Fr2Se (space group Fm-3m), (110) facet, 11.9-Å-thick slab by HSE06 => ionization potential 3.4 eV
Ga7Te10 (space group R32), Sb substitutional on Te (site 1 of 5), 1/20 substitution by rev-vdW-DF2 (remark: doubtful: it includes the strain energy of another functional's geometry) => substitution energy 0.8 eV
Ga4Al2PSb4As (space group P1) by PET-OMat-S (machine-learned potential) => longitudinal speed of sound in a polycrystal 4.446 km/s, transverse speed of sound in a polycrystal 2.598 km/s, elastic Debye temperature 284.9 K
scheelite-type zirconium silicate, Pt substitutional on Si, 1/8 substitution by rSCAN => calculated widest gap near the Fermi level 1.983 eV, calculated gap between filled and empty levels 1.983 eV [experiment: undoped ZrSiO4 (body-centred tetragonal, I41/amd): band gap 6.5 eV (approximate experimental value)]